With r2SCAN, we obtain for silver selenite(011) (P21/c) a surface energy of 0.2 J/m2.